Calculated properties

With r2SCAN, we obtain for AcAmN₂ (R3̄m) a NN Am–N separation of 2.53 Å and a NN Ac–N separation of 2.73 Å.

With r2SCAN, we obtain for LiCrZrS₄ (Imma) a NN Li–S separation of 2.39 Å, a NN Cr–S separation of 2.44 Å and a NN Zr–S separation of 2.56 Å.

With r2SCAN, we obtain for MgMo2Rh3 (P4/mmm) a NN Mo–Rh separation of 2.67 Å and a NN Mg–Rh separation of 2.73 Å.

With r2SCAN+rVV10, we obtain for Si₂H₂S₃ (P4̄2₁c) a NN Si–H separation of 1.47 Å and a NN Si–S separation of 2.14 Å.

With r2SCAN+rVV10, we obtain for Na₂LaNdSe₄ (P2/m) a NN Nd–Se separation of 2.96 Å, a NN La–Se separation of 3.00 Å and a NN Na–Se separation of 3.03 Å.

Calculations on Rb6Au3IBr2 (C2/m) with r2SCAN+rVV10 yield a NN Rb–Au separation of 3.39 Å, a NN Rb–Br separation of 3.42 Å and a NN Rb–I separation of 3.55 Å.

Calculations on C₁₄H₉Fe₂O₇PS₂ (P1̄) with r2SCAN+rVV10 yield a NN H–C separation of 1.08 Å, a NN C–O separation of 1.14 Å, a first-neighbor distance r(C–C) of 1.39 Å, a NN P–O separation of 1.49 Å, a NN Fe–C separation of 1.76 Å and a NN C–S separation of 1.81 Å.

With r2SCAN, we obtain for Hf₄GeC₂S (P6̄m2) a NN Hf–C separation of 2.28 Å, a NN Hf–S separation of 2.64 Å and a NN Hf–Ge separation of 2.86 Å.